DFT results

When MnRh2Ga (space group Fm-3m, cubic) is calculated with PBEsol+SOC, the magnetic moment is 1.02 μB per atom.